Simulation summary

crystal; symmetry; functional; density ρ [g/cc]; total DOS at the Fermi energy [per eV per atom]
Er3Nb2B10 (erbium niobium boride); P6/mmm; PBE; 8.36; 0.14